DFT results

PET-OMat-S (machine-learned potential) run on triclinic AlGa₃As₂Sb₂ [#1], P1-ordered, unlike-pair fraction 46% finished: E_f = -0.22 eV per atom
PBE run on monoclinic CdGa₂O₄ (cadmium gallium oxide) [#9] finished: E_f = -1.49 eV per atom [observed: CdGa2O4 (Fd-3m): formation enthalpy = -1355 kJ/mol (298 K)]